Simulation summary

r2SCAN+rVV10//rev-vdW-DF2 gives atomic O adlayer on Al/Rh-terminated RhAl(110) (lateral cell area: 1.01 nm²) (remark: not checked against measurements) a mean formation energy per adsorbate (1.0 per nm², against O2(g)) of -3.08 eV, a mean formation energy per adsorbate (4.0 per nm², against O2(g)) of -3.28 eV, a mean formation energy per adsorbate (5.9 per nm², against O2(g)) of -3.20 eV and a mean formation energy per adsorbate (7.9 per nm², against O2(g)) of -3.17 eV.
r2SCAN + harmonic transition-state theory predicts that non-defect Si–Si bond near the interface of Si(001) covered by Si4O5N2 (1.0 Å into the Si from interface 1, total charge 0, reaction: Si-Si + H2 → Si-H + H-Si) (remark: one path at one site in one model; only H's modes are counted; no tunnelling; not checked against measurements) has a kinetic isotope effect on the forward rate, hydrogen over deuterium (at 125 °C) of 2.3, a kinetic isotope effect on the forward rate, hydrogen over deuterium (at 400 °C) of 2.2, a kinetic isotope effect on the reverse rate, hydrogen over deuterium (at 125 °C) of 2.5 and a kinetic isotope effect on the reverse rate, hydrogen over deuterium (at 400 °C) of 1.9.
r²SCAN predicts that C substituting for Si at the coincidence interface of Si-terminated NiSi2(111) with Ti-terminated TiN(111) (interfacial solute density of one atom per 0.88 nm², 7:12 surface cells in coincidence at 10.9°, TiN side strained by -2.8% and -2.8%) (remark: not checked against measurements; an idealized interface, with no sites tried inside the TiN; the conductor would break within itself first) has a free-surface segregation energy from a substitutional site in bulk NiSi2 (negative if bound) (solute on the TiN fracture surface) of -2.74 eV.
HSE06 at r2SCAN's lattice predicts that an O self-interstitial next to a Mo substitutional on In in c-diindium trioxide (charge +3, C1 symmetry, local vibrational mode: the only one found about its light atoms, mainly a stretch of O-O) (remark: its lab check passed, but had no case like this; the defect has a further local mode, which wasn't calculated) has a harmonic wavenumber of 1024 cm-1.
r2SCAN ΔSCF on HSE06 geometries gives an O atom (bonded to 3 Al at 1.74 to 1.90 Å; 2.6 Å from the defect's centre; 4.7 Å into the amorphous Al2O3 from the interface) at an O vacancy (charge +2; 5.4 Å into the amorphous Al2O3 from the interface) in a stack of amorphous Al2O3 on β-Ga2O3(-201) (remark: atoms' shifts narrowly missed their lab check; one small model of the interface; the glass has partly ordered; includes a wider rearrangement of the stack; atoms move off their sites; includes this model's interface dipole) a core-level O 1s binding-energy shift (relative to the mean line inside the β-Ga2O3 without the defect) of 0.68 eV.
ωB97M-V//r2SCAN+rVV10 predicts that the reaction Al* + 3 F* + H(Me2amd)(g) → Al vacancy + AlF2(Me2amd)(g) + HF(g) (Me2amd = N,N'-dimethylacetamidinate) at a top Al atom (originally bonded to 3 F and 3 O) on fluorinated α-Al2O3(0001), with 10.2 F per nm² (in a rebuilt form of the surface, 1.37 nm² cell) (remark: r2SCAN+rVV10 missed its lab check on which materials etch; the starting site has a lower form; the surface has many rebuilt forms, and lower ones may exist) has an overall reaction energy per atom removed of 4.19 eV.
RPBE gives isolated Ru(ads) at step B (triangular microfacet) of Cu(111) (remark: the same calculation in r2SCAN+rVV10 missed its lab check on barriers; the adatom is metastable, as it's lower once it enters or rearranges the surface) a hopping barrier on the upper terrace of 0.029 eV, a hopping barrier along the step's foot of 0.412 eV, a barrier for descending the step by a hop, from its upper edge of 0.756 eV, a Ehrlich-Schwoebel barrier by a hop (descent saddle less terrace saddle) of 0.664 eV, a barrier for descending the step by exchange, from its upper edge of 0.008 eV and a Ehrlich-Schwoebel barrier by exchange (descent saddle less terrace saddle) of -0.084 eV.
PW6B95-D3(BJ)//ωB97X-D3(BJ) gives the gas-phase reaction Ti(N(CH3)2)4 + SiH(NH2)3 → TiH(N(CH3)2)3 + Si(NH2)3(N(CH3)2) (second reactant: a molecular model of a hydride on nitride; surface modeled: silicon nitride) (remark: not checked against measurements) an activation enthalpy at 298 K (from separated reactants, singlet path) of 46.5 kJ/mol.
RPBE on r2SCAN geometries predicts that a Ta substitutional on Ru in cubic ruthenium monoaluminide (Pm-3m) (remark: not checked against measurements) has a solution energy (against bulk Ta and bulk Ru) of 0.59 eV.
transition-state theory with Eckart tunneling on ωB97M-V//ωB97X-D3(BJ) gives the gas-phase abstraction SiCl4 + H → SiCl3 + HCl a log10 of the rate constant in cm³ molecule⁻¹ s⁻¹ (100 °C, high-pressure limit) of -22.1, a log10 of the rate constant in cm³ molecule⁻¹ s⁻¹ (200 °C, high-pressure limit) of -19.5, a log10 of the rate constant in cm³ molecule⁻¹ s⁻¹ (300 °C, high-pressure limit) of -17.8 and a log10 of the rate constant in cm³ molecule⁻¹ s⁻¹ (400 °C, high-pressure limit) of -16.6.
optB88-vdW//rev-vdW-DF2 predicts that Mo(CH2CHCH2)(CO)2 on Mo(110) (remark: the same calculation in rev-vdW-DF2 missed its lab check) has a formation energy (against Mo(s), CH4(g), H2O(g) and H2(g)) of 3.25 eV.
HSE06-D3//r2SCAN+rVV10 gives SiH3(NMe2) adsorbed on Ge(100)-(2×1), with one H on each dimer atom (coverage 0.78 × 10¹⁴ cm⁻², molecular state) (remark: not checked against measurements) an adsorption energy (negative if bound) of -0.50 eV.
PBE0-D3(BJ) predicts that the gas-phase reaction GeCl3(NEtMe) → GeCl3(NHMe) + C2H4 (remark: not checked against measurements) has an activation enthalpy at 298 K (one step) of 284.8 kJ/mol and an activation entropy at 298 K and 1 bar (one step) of 0 J/(mol K).
ωB97M-V/SMD//B3LYP-D4 predicts that the intermediate in the aqueous cleavage of the Si-N bond of Si(NH2)3-NH2 (a cluster model of silicon nitride) by NH2OH (by its O) (3 further explicit waters, etchant at 1 mol/L, associative path; at this point: adduct) has a Si-N Wiberg bond order (bond to the leaving group) of 0.36, an intrinsic atomic orbital charge on the central Si of 1.72 e, an intrinsic atomic orbital charge on the leaving N of -0.77 e and a Si-O Wiberg bond order (new bond) of 0.56.
r2SCAN+rVV10 gives a free-standing (100) film of 6 cation layers cut from polar orthorhombic (Pca21) Hf0.5Zr0.5O2 (polar axis c, Hf and Zr in alternate planes, 1×2 cell, bare, doped with 1 Si for Hf per 51 Å² cell, dopants in the outermost cation layer at the face with the lower vacuum level before doping) (remark: this method missed its lab check; the doped film is only metastable; includes the doped film's leaving its phase with the dopants in the middle) a segregation energy from the film's middle (negative if favorable) of -0.323 eV per Si.
RPBE//rev-vdW-DF2 gives the splitting of adsorbed CO2 into adsorbed CO and one O adatom on the Si-terminated (112) face of tetragonal MoSi2 precovered with oxygen at an areal density of 12.1 atoms/nm² (lateral cell area: 1.24 nm²) (remark: the layer has a lower arrangement that the search missed; the barrier may be too high, as the path starts above the reactants' lowest state; the surface itself rearranges; the layer rearranges into a higher form than its reference, and a lower one may exist; may include a further rebuilding of the surface) an energy of the transition state relative to the gas-phase reactant of 1.32 eV.
transition-state theory on HSE06-D3(BJ)//r2SCAN+rVV10 predicts that the reaction O-H* + HfCp2Cl2 → O-Hf(C5H5)Cl2* + CpH (HfCp2Cl2 = dichlorobis(cyclopentadienyl)hafnium) at a full inhibitor layer of aniline (bound by aniline + OH* → C6H6N* + H2O; 4.2 per nm²), less one molecule per cell, on amorphous HfO2 with 6.7 OH per nm² (1.19 nm² cell, gas at 10 Pa) (remark: not checked against measurements; from a constrained structure, not a true saddle; one patch of a glass that a learned potential made; with estimated vibrations) has a log10 of the rate constant of the reaction from the adsorbed state in s⁻¹ (250 °C) of -13.0.
LAK on r2SCAN geometries predicts that an O atom (neighbours Ga at 1.80 Å (which has 3 O), Ga at 1.96 Å (4 O), Zn at 2.13 Å (5 O); 2.98 Å from the defect) at an O vacancy holding one H (charge -1; as H on metal; the missing O was bonded to 2 In, 1 Ga and 1 Zn; nearest metals Zn at 1.9 Å, Ga at 2.0 Å, In at 2.6 Å, In at 2.8 Å and Ga at 3.2 Å) in amorphous InGaZnO4 with a low mass density of 5.53 g cm⁻³ (remark: such values missed their lab check; a learned potential made the glass; metals trap two of the electrons, and in HSE06 such forms are almost never as stable as charge +1) has a quadrupole coupling C_Q of ¹⁷O of 4.49 MHz and a field-gradient asymmetry η of 0.77.
ωB97M-V//ωB97X-D3(BJ) gives the reaction Pt(CO)3⁺(g) → Pt(CO)2⁺(g) + CO(g) (remark: not checked against measurements; far from the other functionals) a dissociation energy at 0 K of 1.22 eV.
ωB97M-V/SMD//B3LYP-D4 with 12 explicit outer waters plus a DLPNO-CCSD(T) correction found without them gives the aqueous-phase deprotonation [Ti(OH)(H2O)5]³⁺ → [TiO(H2O)5]²⁺ + H⁺ (remark: the same calculation in ωB97M-V/SMD missed its lab check; the method's mean absolute error on like measurements is 1.9 log units) a pKa at 25 °C of -9.6.
HSE06 ΔSCF on r2SCAN geometries predicts that an O substitutional on N next to a B substitutional on Ga in wurtzite gallium mononitride (charge +1, atom: B with 3 N at 1.53 to 1.54 Å, part of the defect) (remark: such values missed their lab check, which had only other elements) has a core-level B 1s binding-energy shift (relative to B on Ga's site at charge 0) of 0.51 eV.
rev-vdW-DF2 gives an overlayer of NH on the N-terminated (10-11) surface of ε-TaN (lateral cell area: 1.12 nm²) (remark: the surface itself rearranges; a forced packing, past saturation; lies above a mixture of thinner and denser layers in rev-vdW-DF2) a work function (14.3 per nm²) of 3.74 eV and a mean Bader charge per adsorbate (14.3 per nm²) of -0.77 e.
PBE0-D3(BJ)//ωB97X-D3(BJ) gives the reactant complex of the gas-phase abstraction Ni(tmeda)Cl2 + CH3 → Ni(tmeda)Cl + CH3Cl (doublet; tmeda: tetramethylethylenediamine) (remark: not checked against measurements; spin-contaminated) an enthalpy at 298 K relative to the separated reactants of -53.4 kJ/mol.
PBE0-D3(BJ)/SMD//B3LYP-D4 gives the H3O⁺-promoted hydrolysis of the Si–N bond of the Si3N4 model cluster Si(NH2)3-NHSi(OH)3 in water (3 added explicit waters, c(etchant) = 1 mol/L, along the associative path) (remark: this method missed its lab check) a Gibbs energy of the fourth transition state relative to the separated reactants (3 H transfers, 25 °C) of -20.4 kJ/mol, a Gibbs energy of the fourth intermediate relative to the separated reactants (adduct, 25 °C) of -51.6 kJ/mol, a Gibbs energy of the fifth transition state relative to the separated reactants (H transfer, 25 °C) of -47.1 kJ/mol, a Gibbs energy of the fifth intermediate relative to the separated reactants (adduct, 25 °C) of -50.2 kJ/mol, a Gibbs energy of the sixth transition state relative to the separated reactants (Si-N breaks, 25 °C) of -31.6 kJ/mol and a Gibbs energy of the product complex relative to the separated reactants (25 °C) of -126.4 kJ/mol.
HISS gives amorphous indium gallium oxide (1:2 In:Ga) with one O replaced by N (at an O site originally bonded to Ga at 1.85 Å, In at 2.12 Å, In at 2.19 Å, Ga at 2.21 Å, Fermi level at the conduction band minimum, against ½N2 and ½O2) (remark: a learned potential made the glass; not checked against measurements, and a related check on crystals missed; one site in one model) a formation energy (charge +1) of 6.39 eV and a formation energy (charge -1) of 2.51 eV.
r2SCAN+rVV10 gives an isolated Mn atom on suspended single-layer h-BN containing a hexavacancy (one hexagonal ring removed) (initial adsorption site, periodic layer of 66 atoms per supercell) a highest filled level relative to the vacuum (on the atom's side) of -5.24 eV and a lowest empty level relative to the vacuum (on the atom's side) of -3.46 eV.
RPBE//r2SCAN+rVV10 gives the reaction C (second layer) + Si (top layer) → C (top layer) + Si (second layer) (direct exchange between the top two layers; the two bonded atoms swap places directly, with no adatom or vacancy to help) on H-covered Si(001)-2×1, strained by −1.5% in its plane (2.29 nm² cell) (remark: not checked against measurements; a spin crossing wasn't calculated; a structure isn't fully relaxed; its electronic state is in doubt) an activation barrier of 2.92 eV and a reverse barrier of 3.27 eV.
HSE06-D3(BJ)//r2SCAN+rVV10 with a ωB97M-V cluster correction gives the reaction O-SiH(NMe2)2* + NH2 → O-Si(NMe2)2* + NH3 (hydrogen abstraction by a radical; following O-H* + SiH(NMe2)3 → O-SiH(NMe2)2* + HNMe2; the grafted Si is bonded to one O of the surface) on α-cristobalite SiO2(101) at a hydroxyl coverage of 4.9 nm⁻² (one OH per silanol Si) (lateral cell size 1.63 nm²) (remark: not checked against measurements) a reaction energy (from the separated reactants to the separated products) of -0.59 eV, a reaction energy (from the separated reactants to the adsorbed products, before desorption) of -1.13 eV and a desorption energy of the gaseous product of 0.54 eV.
ωB97M-V//ωB97X-D3(BJ) predicts that gaseous AsHF2 (name: difluoroarsine) has a change in the cation's energy on relaxing from the neutral's geometry of -0.36 eV.
PBE0-D3(BJ)//ωB97X-D3(BJ) predicts that gaseous Se(NCO)2 (name: bis(isocyanato)selenium) (remark: not checked against measurements) has a vertical ionization energy of 9.11 eV, an adiabatic ionization energy of 8.67 eV, a vertical electron affinity of 0.35 eV, an adiabatic electron affinity of 2.30 eV and an anion vertical detachment energy of 3.76 eV.
ωB97M-V/SMD//B3LYP-D4 gives Ge-H oxidation of GeF3-H by CH3COOOH(aq) (reactants plus 3 explicit H2O, etchant conc. 1 M, multistep oxidative route) (remark: this method missed its lab check; probably too high, as this functional overestimates saddles with a long O-O bond) a Gibbs energy of the third transition state relative to the separated reactants (Ge-O forms, H-O forms, Ge-H breaks, O-O breaks and 2 H transfers, 25 °C) of 108.2 kJ/mol.
ωB97M-V/SMD//B3LYP-D4 with 12 explicit outer waters gives the neutral complex [Zn(C4H4O5)(H2O)5] in water (octahedral, singlet, ligand bound by 1 carboxyl O, protonated at alcohol O; ligand, in any protonation state: L-malate) a total intrinsic atomic orbital charge on the outer waters of -0.01 e.